DFT results

CrGa2Mn3 [Amm2]; MACE-MPA-0 (machine-learned potential); transverse speed of sound in a polycrystal 3.234 km/s; elastic Debye temperature 459.7 K
Ag5La4Sr, (110) slab, approximately 8 Å thick, with Zn on the outermost Ag sites; BEEF-vdW; calculated band gap 0.0 eV